Relaxed structures from a DFT study of these cases:
- an O vacancy with added NH near the interface of amorphous HfO2 on amorphous InGa3Zn2O8
- an O vacancy near the interface of amorphous HfO2 on amorphous InGa3Zn2O8

They can include metastable forms and reference structures, such as a clean host or a free molecule. Learned potentials proposed many of the starting structures, and made any amorphous part.

A periodic cell (Ga30HHf40In10NO159Zn20, charge +4, net moment 2 μB), relaxed in HSE06:
261
Lattice="11 0 0 0 11 0 0 0 25.96" pbc="T T T"
O 6.409 8.337 -0.001
Ga 0.919 4.926 0.172
O 0.638 1.425 0.514
Ga 1.881 9.381 0.597
O 4.598 5.752 0.716
O 4.504 10.941 0.655
O 0.66 8.022 0.782
O 10.325 5.878 0.937
O 3.521 8.465 0.91
Zn 4.882 1.867 0.97
In 9.736 2.409 1.065
O 7.753 9.946 1.354
O 1.904 5.586 1.643
O 7.307 5.858 1.701
Zn 7.337 0.823 1.806
Zn 7.192 7.951 1.814
In 9.811 9.839 1.94
Zn 5.802 4.581 2.014
O 1.02 10.36 1.956
O 3.246 1.945 2.113
O 6.301 2.622 2.127
Ga 4.629 9.77 2.119
Ga 1.453 1.312 2.231
Zn 2.738 3.836 2.344
Ga 0.558 6.809 2.287
In 3.531 6.801 2.428
O 9.174 7.796 2.384
O 9.37 0.883 2.547
O 9.001 3.697 2.506
O 0.891 3.125 2.609
Ga 9.022 5.563 2.552
O 5.359 8.082 2.809
O 5.863 0.046 3.095
O 1.753 7.866 3.213
O 4.23 4.756 3.266
O 3.381 10.155 3.411
Zn 7.624 2.95 3.574
O 10.716 5.753 3.564
Zn 4.098 0.989 3.682
Ga 1.539 9.693 3.723
O 1.22 0.726 4.11
Ga 0.415 4.122 4.096
O 10.344 9.64 4.086
O 8.301 5.996 4.309
In 9.14 7.904 4.547
In 10.133 0.804 4.58
Ga 6.812 10.6 4.588
O 3.74 6.882 4.654
Ga 5.589 7.8 4.665
O 7.192 8.827 4.712
O 8.119 0.826 5.132
O 10.395 2.938 5.106
O 6.784 3.516 5.133
O 1.947 4.586 5.117
Ga 3.771 5.01 5.073
O 3.755 1.848 5.304
Ga 7.397 5.145 5.632
O 1.729 9.373 5.58
O 6.016 6.347 5.692
Ga 2.85 7.989 5.827
O 5.943 0.123 6.132
In 1.986 1.127 6.08
Zn 5.252 2.707 6.103
O 4.625 8.624 6.288
O 9.85 7.792 6.506
O 10.842 0.297 6.645
Zn 0.073 9.287 6.611
O 4.346 4.378 6.732
Ga 7.532 0.975 6.919
Ga 10.53 3.185 6.92
Zn 1.698 4.974 7.037
O 2.116 7.059 7.201
Ga 4.723 10.261 7.151
O 10.784 4.948 7.327
O 1.242 2.593 7.362
O 8.149 5.164 7.35
Zn 5.763 7.196 7.363
O 3.038 10.912 7.501
O 6.405 2.242 7.642
Ga 9.614 6.343 7.605
O 9.194 2.199 7.754
O 8.296 10.673 8.047
Ga 9.984 0.473 8.362
O 7.221 7.638 8.501
In 7.765 3.534 8.725
Ga 4.41 4.4 8.657
O 0.295 9.771 8.682
O 4.642 6.508 8.783
Ga 2.855 6.823 8.835
O 5.617 10.266 8.775
O 2.552 4.866 8.857
Ga 2.112 10.361 8.993
Ga 7.352 9.351 9.095
Zn 1.912 2.673 9.174
Zn 5.512 1.36 9.29
O 3.978 2.671 9.373
O 10.032 6.915 9.379
O 6.105 4.53 9.606
O 3.172 9.031 9.747
Ga 10.505 8.643 9.979
O 1.934 0.823 10.072
O 7.246 1.862 10.103
In 6.285 6.604 10.211
O 9.958 0.914 10.26
O 1.873 6.837 10.343
O 0.564 3.548 10.372
O 8.821 9.352 10.395
O 8.744 4.167 10.618
Ga 4.735 9.812 10.611
Ga 9.399 5.884 10.844
O 6.306 8.811 10.8
Ga 1.456 5.086 10.879
O 4.965 0.548 11.068
Ga 8.259 0.702 11.081
Zn 0.703 0.137 11.355
O 0.696 9.119 11.363
In 3.696 2.143 11.491
Zn 6.911 3.334 11.538
O 7.978 6.799 11.509
Ga 2.359 8.211 11.511
In 10.144 2.755 11.622
O 2.773 4.152 11.768
O 4.985 6.403 11.845
O 10.922 5.88 11.889
Ga 7.894 8.694 12.047
O 3.847 9.13 12.248
O 8.223 2.091 12.517
O 5.217 3.365 12.455
Ga 4.212 4.932 12.525
O 7.903 10.618 12.518
O 2.804 0.957 12.934
O 10.947 0.989 12.892
O 2.213 6.899 12.909
Zn 5.229 7.851 13.063
H 7.239 5.393 13.338
O 9.679 8.489 13.265
Hf 0.135 7.034 13.581
O 6.947 8.333 13.642
Zn 9.883 10.376 13.615
N 10.648 3.659 13.7
Zn 3.816 10.376 13.727
O 0.852 3.436 13.784
O 7.233 4.592 13.878
Hf 7.302 1.011 14.118
Hf 1.523 1.242 14.43
O 4.144 5.288 14.407
O 9.538 6.107 14.512
Zn 8.385 7.644 14.646
O 1.329 8.455 14.562
Hf 2.877 6.967 14.832
O 4.5 8.133 14.922
O 5.6 10.674 14.88
O 5.762 2.115 14.979
O 1.098 5.891 15.14
O 8.526 2.385 15.217
Hf 5.525 4.046 15.243
O 0.113 10.84 15.193
O 8.471 10.841 15.165
Hf 8.891 4.394 15.291
O 2.695 10.759 15.383
O 3.016 2.304 15.499
O 0.463 2.185 16.037
Hf 5.933 9.006 16.195
Hf 4.483 0.889 16.266
Hf 9.739 1.083 16.26
Hf 1.111 9.471 16.334
O 7.164 4.848 16.371
O 7.645 7.796 16.416
O 2.314 7.589 16.764
O 10.56 8.013 16.76
O 10.111 4.606 16.885
O 4.745 3.849 17.024
Hf 0.499 6.221 17.032
Hf 2.001 2.889 17.18
O 4.562 9.966 17.291
O 5.224 7.47 17.512
O 10.086 10.483 17.605
O 5.919 1.283 17.663
O 1.782 4.762 17.896
Hf 6.633 6.104 17.879
Hf 8.901 8.675 17.912
O 7.217 9.833 17.93
O 3.406 1.701 17.995
O 9.392 2.003 18.015
O 2.062 10.047 18.004
Hf 3.454 8.289 18.408
O 0.902 1.982 18.674
Hf 5.261 2.934 18.829
O 8.134 6.949 18.813
Hf 10.341 3.712 18.909
O 10.781 5.844 18.964
O 1.577 7.702 19.193
Hf 10.151 0.596 19.344
O 5.938 4.911 19.251
Hf 6.546 0.197 19.387
Hf 2.736 0.44 19.493
O 3.711 6.479 19.555
O 9.996 8.473 19.619
O 6.974 2.263 19.819
O 8.775 4.495 19.818
Hf 1.75 5.786 19.965
O 3.583 9.575 20.028
O 4.718 1.045 20.055
O 8.461 10.895 20.176
O 0.802 10.838 20.259
O 4.157 3.507 20.416
O 0.751 4.019 20.422
Hf 9.427 6.425 20.444
O 9.909 2.224 20.586
Hf 0.737 8.819 20.687
O 6.25 9.859 20.99
Hf 4.691 5.389 21.121
O 2.419 1.649 21.176
Hf 7.801 3.372 21.344
O 0.338 6.815 21.375
O 8.174 7.674 21.429
Hf 0.635 2.374 21.645
O 2.666 5.693 21.748
O 6.606 4.955 21.821
Hf 4.452 9.117 21.893
Hf 8.136 9.642 21.899
Hf 4.294 2.092 22.046
O 5.326 7.228 21.958
O 10.275 9.525 22.032
O 2.333 8.513 22.057
O 9.038 5.337 22.226
O 4.273 0.028 22.541
O 6.32 2.248 22.481
O 4.267 4.049 22.877
Hf 7.218 6.641 22.909
O 8.772 2.794 23.04
Hf 1.72 6.858 23.124
O 0.584 3.517 23.229
O 0.468 0.986 23.312
O 7.24 8.693 23.517
O 8.699 10.781 23.552
Hf 10.689 10.221 23.847
Hf 9.686 4.418 23.948
O 0.428 8.296 24.008
O 4.312 8.958 24.027
O 3.24 1.78 24.061
Hf 7.179 2.192 24.414
O 5.872 5.972 24.45
O 3.186 6.39 24.41
O 0.379 5.847 24.489
O 8.667 6.427 24.531
O 6.137 0.329 24.632
Hf 3.997 10.909 24.583
Hf 1.343 2.204 24.765
Hf 4.205 4.496 24.788
O 8.098 3.906 25.138
O 1.992 10.419 25.056
Hf 7.531 9.974 25.2
O 5.482 3.022 25.384
Hf 10.262 7.398 25.407
Hf 4.711 7.488 25.375
O 9.635 9.402 25.538
O 10.741 3.537 25.574
O 2.405 3.854 25.562
Zn 7.314 5.53 25.789
O 8.241 1.243 25.922

A periodic cell (Ga30HHf40In10NO159Zn20, charge +3, net moment 1 μB), relaxed in HSE06:
261
Lattice="11 0 0 0 11 0 0 0 25.96" pbc="T T T"
O 6.403 8.331 -0.001
Ga 0.917 4.923 0.165
O 0.638 1.428 0.517
Ga 1.877 9.38 0.595
O 4.596 5.754 0.718
O 4.504 10.942 0.656
O 0.651 8.026 0.781
O 10.323 5.877 0.935
O 3.518 8.464 0.907
Zn 4.877 1.869 0.97
In 9.733 2.409 1.065
O 7.75 9.943 1.35
O 1.902 5.585 1.637
O 7.304 5.857 1.702
Zn 7.334 0.821 1.802
Zn 7.188 7.95 1.813
In 9.807 9.836 1.936
Zn 5.797 4.579 2.011
O 1.017 10.36 1.955
O 3.244 1.946 2.117
O 6.298 2.621 2.126
Ga 4.627 9.771 2.117
Ga 1.45 1.313 2.234
Zn 2.735 3.838 2.347
Ga 0.555 6.805 2.282
In 3.529 6.802 2.426
O 9.166 7.793 2.386
O 9.367 0.882 2.546
O 8.996 3.696 2.507
O 0.889 3.127 2.614
Ga 9.018 5.562 2.555
O 5.357 8.085 2.808
O 5.861 0.047 3.096
O 1.75 7.864 3.205
O 4.227 4.76 3.265
O 3.377 10.154 3.407
Zn 7.622 2.945 3.577
O 10.714 5.751 3.562
Zn 4.092 0.986 3.688
Ga 1.533 9.691 3.721
O 1.217 0.724 4.111
Ga 0.414 4.122 4.104
O 10.339 9.64 4.077
O 8.3 5.991 4.313
In 9.138 7.903 4.549
In 10.132 0.799 4.586
Ga 6.812 10.606 4.591
O 3.738 6.888 4.654
Ga 5.587 7.808 4.666
O 7.192 8.832 4.707
O 8.116 0.836 5.13
O 10.395 2.932 5.106
O 6.771 3.518 5.127
O 1.948 4.59 5.115
Ga 3.771 5.016 5.074
O 3.748 1.845 5.308
Ga 7.392 5.141 5.638
O 1.721 9.372 5.574
O 6.017 6.353 5.688
Ga 2.854 7.999 5.832
O 5.942 0.133 6.13
In 1.979 1.122 6.09
Zn 5.245 2.704 6.112
O 4.629 8.636 6.278
O 9.849 7.788 6.503
Zn 0.079 9.279 6.633
O 10.838 0.296 6.653
O 4.348 4.381 6.726
Ga 7.535 0.988 6.925
Ga 10.525 3.181 6.924
Zn 1.698 4.976 7.04
O 2.11 7.075 7.2
Ga 4.73 10.268 7.159
O 10.781 4.951 7.29
O 1.24 2.595 7.366
O 8.147 5.154 7.351
Zn 5.772 7.203 7.361
O 3.036 10.9 7.497
O 6.399 2.245 7.65
Ga 9.607 6.336 7.601
O 9.18 2.201 7.747
O 8.295 10.673 8.04
Ga 9.974 0.479 8.376
O 7.232 7.645 8.49
Ga 4.405 4.404 8.658
O 0.309 9.744 8.673
In 7.757 3.533 8.759
O 2.56 4.883 8.84
O 4.641 6.538 8.772
Ga 2.857 6.839 8.835
O 5.624 10.277 8.777
Ga 2.117 10.347 8.997
Ga 7.365 9.354 9.104
Zn 1.905 2.659 9.191
Zn 5.514 1.377 9.315
O 3.969 2.678 9.385
O 10.046 6.886 9.369
O 6.09 4.557 9.578
O 3.187 9.023 9.741
Ga 10.525 8.612 9.973
O 1.924 0.807 10.064
O 7.237 1.892 10.128
In 6.283 6.614 10.206
O 9.953 0.918 10.254
O 1.871 6.839 10.34
O 0.56 3.558 10.351
O 8.846 9.312 10.377
O 8.731 4.17 10.633
Ga 4.741 9.819 10.614
Ga 9.399 5.879 10.845
O 6.316 8.822 10.791
Ga 1.455 5.084 10.875
O 4.953 0.557 11.072
Ga 8.274 0.761 11.117
Zn 0.648 0.133 11.31
O 0.71 9.107 11.349
In 3.709 2.166 11.526
O 7.978 6.796 11.499
Ga 2.37 8.203 11.516
Zn 6.96 3.376 11.638
In 10.188 2.842 11.738
O 2.789 4.17 11.752
O 4.97 6.437 11.829
O 10.925 5.884 11.888
Ga 7.92 8.691 12.036
O 3.846 9.142 12.249
O 5.224 3.404 12.479
Ga 4.21 4.965 12.528
O 7.921 10.602 12.502
O 8.179 2.062 12.563
O 10.933 0.93 12.878
O 2.241 6.879 12.907
O 2.822 0.991 12.974
Zn 5.238 7.871 13.066
O 9.696 8.477 13.251
H 7.356 5.406 13.351
Hf 0.153 7.03 13.58
O 6.965 8.324 13.623
Zn 9.883 10.358 13.619
N 10.583 3.589 13.717
Zn 3.757 10.383 13.733
O 7.346 4.543 13.788
O 0.864 3.309 13.862
Hf 7.282 0.966 14.14
Hf 1.446 1.35 14.384
O 4.205 5.31 14.412
O 9.563 6.135 14.527
O 1.365 8.461 14.537
Zn 8.388 7.643 14.648
Hf 2.905 6.954 14.834
O 4.507 8.147 14.922
O 5.589 10.668 14.9
O 5.737 2.103 14.959
O 1.118 5.903 15.148
Hf 5.616 4.053 15.204
Hf 9.051 4.328 15.199
O 8.454 10.783 15.178
O 0.097 10.854 15.198
O 8.469 2.339 15.261
O 2.698 10.78 15.399
O 2.994 2.324 15.534
O 0.421 2.131 16.131
Hf 4.451 0.91 16.247
Hf 5.927 9.019 16.216
Hf 9.696 1.047 16.286
O 7.215 4.889 16.292
Hf 1.169 9.508 16.284
O 7.641 7.813 16.411
O 2.334 7.6 16.758
O 10.579 8.037 16.753
O 10.155 4.593 16.878
O 4.839 3.865 16.993
Hf 0.511 6.247 17.032
Hf 1.965 2.886 17.184
O 4.549 9.959 17.32
O 5.227 7.459 17.505
O 10.033 10.489 17.647
O 5.903 1.275 17.662
Hf 6.648 6.081 17.824
O 1.797 4.77 17.908
Hf 8.903 8.668 17.899
O 7.209 9.826 17.947
O 3.398 1.731 18.005
O 9.378 2.008 18.042
O 2.045 10.058 18.012
Hf 3.462 8.294 18.401
O 0.899 1.978 18.739
Hf 5.265 2.943 18.803
O 8.141 6.93 18.788
Hf 10.332 3.715 18.897
O 10.778 5.846 18.957
O 5.944 4.919 19.236
O 1.574 7.694 19.178
Hf 6.53 0.195 19.383
Hf 10.136 0.605 19.364
Hf 2.717 0.451 19.488
O 3.714 6.487 19.557
O 9.989 8.461 19.622
O 6.963 2.263 19.816
O 8.77 4.493 19.814
Hf 1.75 5.781 19.953
O 3.557 9.574 20.038
O 4.706 1.037 20.059
O 8.44 10.906 20.199
O 0.79 10.838 20.279
O 4.163 3.508 20.404
O 0.733 4.032 20.43
Hf 9.42 6.425 20.429
O 9.882 2.234 20.613
Hf 0.738 8.815 20.667
O 6.236 9.847 20.988
Hf 4.699 5.39 21.095
O 2.418 1.651 21.188
Hf 7.808 3.358 21.335
O 0.337 6.815 21.37
O 8.159 7.667 21.418
Hf 0.632 2.382 21.633
O 2.67 5.687 21.739
O 6.609 4.948 21.812
Hf 4.442 9.114 21.886
Hf 8.126 9.635 21.889
Hf 4.297 2.088 22.028
O 5.322 7.223 21.962
O 10.265 9.512 22.027
O 2.324 8.508 22.059
O 9.04 5.338 22.226
O 4.271 0.025 22.542
O 6.322 2.24 22.481
O 4.268 4.04 22.869
Hf 7.213 6.633 22.899
O 8.764 2.793 23.049
Hf 1.715 6.851 23.108
O 0.579 3.512 23.229
O 0.46 0.982 23.312
O 7.237 8.686 23.517
O 8.691 10.775 23.546
Hf 10.68 10.215 23.833
Hf 9.68 4.416 23.945
O 0.427 8.293 24.008
O 4.307 8.956 24.027
O 3.237 1.777 24.066
Hf 7.176 2.193 24.413
O 5.867 5.965 24.448
O 3.181 6.384 24.405
O 0.376 5.844 24.485
O 8.662 6.426 24.53
O 6.136 0.327 24.635
Hf 3.996 10.908 24.58
Hf 1.339 2.196 24.759
Hf 4.2 4.491 24.773
O 8.093 3.907 25.142
O 1.993 10.422 25.058
Hf 7.526 9.966 25.193
O 5.478 3.023 25.385
Hf 10.261 7.396 25.4
Hf 4.704 7.483 25.368
O 9.629 9.399 25.532
O 10.737 3.535 25.573
O 2.401 3.852 25.555
Zn 7.308 5.533 25.788
O 8.239 1.244 25.921

A periodic cell (Ga30Hf40In10O160Zn20), relaxed in r2SCAN:
260
Lattice="11 0 0 0 11 0 0 0 25.96" pbc="T T T"
Ga 0.9 4.884 0.168
O 0.649 1.385 0.481
Ga 1.872 9.337 0.569
O 4.451 10.925 0.646
O 4.581 5.699 0.662
O 0.67 7.953 0.718
O 10.299 5.823 0.92
O 3.521 8.425 0.881
Zn 4.871 1.846 0.977
In 9.736 2.387 1.081
O 7.682 9.923 1.313
O 1.889 5.549 1.636
O 7.283 5.83 1.67
Zn 7.317 0.806 1.78
Zn 7.172 7.923 1.803
In 9.779 9.815 1.903
O 1.015 10.319 1.917
Zn 5.818 4.533 2.03
O 3.238 1.942 2.114
O 6.303 2.588 2.111
Ga 4.619 9.752 2.115
Ga 1.448 1.28 2.209
Ga 0.528 6.784 2.265
O 9.156 7.771 2.334
Zn 2.727 3.821 2.392
In 3.52 6.782 2.428
O 9.339 0.848 2.524
O 8.956 3.658 2.526
O 0.847 3.108 2.561
Ga 8.981 5.522 2.554
O 5.361 8.06 2.79
O 5.826 0.035 3.08
O 1.721 7.844 3.184
O 4.243 4.769 3.25
O 3.358 10.119 3.403
Zn 7.635 2.817 3.637
O 10.682 5.737 3.555
Zn 4.064 0.956 3.701
Ga 1.501 9.669 3.718
O 10.349 9.619 4.047
O 1.211 0.712 4.071
Ga 0.4 4.103 4.078
O 8.244 6.001 4.28
In 9.139 7.893 4.544
In 10.118 0.781 4.579
Ga 6.79 10.624 4.588
O 3.723 6.904 4.663
Ga 5.577 7.822 4.675
O 7.189 8.848 4.699
O 1.966 4.57 5.05
O 8.065 0.93 5.075
O 10.37 2.933 5.089
O 6.713 3.54 5.098
Ga 3.804 5.026 5.078
O 3.717 1.856 5.294
Ga 7.366 5.146 5.632
O 1.712 9.383 5.583
O 5.996 6.369 5.716
Ga 2.845 8.005 5.875
O 5.936 0.146 6.145
In 1.951 1.107 6.105
Zn 5.223 2.689 6.101
O 4.622 8.645 6.314
O 9.83 7.81 6.52
O 10.818 0.305 6.634
O 4.363 4.378 6.732
Zn 0.075 9.283 6.662
Ga 7.528 1.03 6.927
Ga 10.496 3.192 6.913
Zn 1.699 4.9 6.982
O 2.052 7.057 7.205
Ga 4.728 10.283 7.197
O 10.773 4.969 7.256
O 1.225 2.638 7.368
O 8.117 5.195 7.355
Zn 5.75 7.219 7.398
O 3.033 10.917 7.53
Ga 9.607 6.353 7.618
O 9.148 2.216 7.742
O 6.369 2.281 7.657
O 8.272 10.691 8.046
Ga 9.961 0.488 8.391
O 7.187 7.688 8.548
Ga 4.427 4.415 8.667
O 0.289 9.78 8.683
In 7.737 3.581 8.762
O 2.557 4.813 8.774
O 4.597 6.529 8.798
Ga 2.778 6.718 8.835
O 5.602 10.336 8.836
Ga 2.106 10.389 9.039
Zn 1.88 2.772 9.217
Ga 7.347 9.402 9.168
Zn 5.488 1.391 9.318
O 3.986 2.707 9.443
O 10.049 6.904 9.399
O 6.083 4.588 9.687
O 3.182 9.077 9.829
Ga 10.523 8.647 10.001
O 1.884 0.896 10.053
O 7.189 1.951 10.149
O 9.878 0.966 10.28
In 6.242 6.685 10.273
O 0.537 3.649 10.434
O 1.841 6.794 10.38
O 8.844 9.348 10.425
O 8.706 4.211 10.677
Ga 4.723 9.882 10.688
Ga 9.367 5.929 10.874
O 6.289 8.878 10.88
O 4.964 0.618 11.16
Ga 8.176 0.793 11.164
Ga 1.362 5.133 11.158
Zn 0.627 0.2 11.307
O 0.745 9.185 11.341
O 7.969 6.856 11.546
Ga 2.374 8.204 11.503
In 3.74 2.238 11.572
Zn 6.891 3.457 11.613
In 10.089 2.819 11.671
O 2.788 4.206 11.864
O 4.863 6.603 11.862
O 10.832 5.95 12.024
Ga 8.031 8.725 12.137
O 3.789 9.201 12.344
O 7.86 10.635 12.549
O 8.081 2.147 12.615
O 5.239 3.554 12.618
Ga 4.192 5.104 12.586
O 10.823 1.043 12.831
O 2.618 1.065 12.919
O 2.192 6.911 12.933
Zn 5.293 8.043 13.096
O 9.78 8.501 13.194
O 0.67 3.676 13.532
O 10.207 3.559 13.717
Hf 0.148 7.105 13.689
O 7.058 8.327 13.697
Zn 10.083 10.336 13.672
Zn 3.176 10.355 13.707
O 7.238 4.908 14.138
Hf 7.361 0.896 14.223
Hf 1.295 1.829 14.215
O 4.127 5.371 14.468
Zn 7.884 6.863 14.497
O 1.424 8.596 14.518
O 5.72 2.104 14.885
O 9.739 6.126 14.917
Hf 2.964 7.101 14.889
O 4.707 8.096 15.014
O 0.444 0.112 15.141
O 8.777 10.807 15.117
Hf 5.533 4.064 15.171
Hf 8.813 4.242 15.201
O 1.284 5.961 15.225
O 5.94 10.662 15.184
O 2.972 2.244 15.372
O 8.433 2.279 15.395
O 3.068 10.554 15.576
O 0.459 2.496 16.067
Hf 4.547 0.885 16.187
Hf 9.907 1.11 16.257
Hf 6.051 8.969 16.332
O 7.652 7.621 16.404
Hf 1.258 9.596 16.361
O 7.035 4.656 16.549
O 10.71 8.006 16.698
Hf 0.11 6.014 16.811
O 2.546 7.876 16.75
O 4.496 3.79 16.941
O 9.823 4.455 16.98
Hf 2.193 2.986 17.114
O 10.343 10.471 17.445
O 6.011 1.353 17.605
O 5.317 7.448 17.667
O 4.846 9.975 17.697
O 1.626 4.802 17.812
Hf 9.068 8.642 17.77
O 7.487 9.881 17.828
O 3.51 1.668 17.917
Hf 6.772 6.111 17.895
O 9.458 1.816 18.079
O 2.125 10.143 18.064
Hf 3.525 8.334 18.457
O 1.117 2.053 18.647
Hf 5.282 2.961 18.73
O 8.324 6.991 18.815
Hf 10.391 3.539 18.864
O 10.753 5.909 18.89
Hf 6.452 0.133 19.248
O 5.906 4.939 19.218
O 1.596 7.78 19.216
Hf 10.055 0.296 19.379
Hf 2.707 0.552 19.451
O 3.666 6.448 19.508
O 10.053 9.011 19.506
O 6.935 2.256 19.794
O 8.808 4.397 19.791
Hf 1.69 5.817 19.829
O 4.705 1.014 20.032
O 3.373 9.595 20.17
O 4.163 3.47 20.348
O 0.809 10.963 20.346
O 8.288 10.958 20.252
O 0.668 4.039 20.428
O 9.93 2.086 20.526
Hf 9.461 6.269 20.456
Hf 0.879 8.914 20.683
O 6.177 9.718 20.878
Hf 4.647 5.357 21.048
O 2.439 1.693 21.218
Hf 7.798 3.287 21.304
O 0.293 6.877 21.293
O 8.242 7.606 21.392
Hf 0.611 2.311 21.599
O 2.597 5.658 21.66
O 6.601 4.903 21.752
Hf 8.099 9.582 21.825
O 5.295 7.172 21.919
Hf 4.439 9.103 21.892
Hf 4.311 2.073 22.006
O 10.266 9.536 21.984
O 9.041 5.246 22.211
O 2.31 8.481 22.162
O 4.308 0.017 22.542
O 6.325 2.201 22.474
O 4.249 4.027 22.832
Hf 7.181 6.59 22.852
O 8.776 2.717 23.026
Hf 1.671 6.78 23.075
O 0.546 3.465 23.201
O 0.446 0.936 23.29
O 7.154 8.649 23.435
O 8.647 10.711 23.509
Hf 10.646 10.172 23.812
Hf 9.669 4.352 23.936
O 0.344 8.231 23.959
O 4.317 8.938 24.027
O 3.229 1.754 24.058
O 3.163 6.355 24.349
Hf 7.181 2.142 24.403
O 5.854 5.917 24.393
O 0.342 5.791 24.465
O 8.625 6.393 24.486
O 6.118 0.288 24.639
Hf 3.972 10.885 24.579
Hf 1.323 2.165 24.727
Hf 4.191 4.444 24.763
O 1.97 10.356 25.006
O 8.067 3.873 25.121
Hf 7.492 9.909 25.158
Hf 4.686 7.435 25.344
O 5.469 2.974 25.352
Hf 10.218 7.351 25.387
O 2.378 3.833 25.512
O 9.588 9.354 25.514
O 10.721 3.491 25.561
Zn 7.272 5.505 25.761
O 8.263 1.2 25.881
O 6.416 8.246 25.909
